First-principles data

When Hf4Rh4Sb3As [P-43m] is calculated with SevenNet-l3i5 (machine-learned potential), the volume is 20.5 Å³/atom.

When cobalt platinum silicide (CoPt7Si2) [I4/mmm] is calculated with LDA, the volume is 14.5 Å³/atom.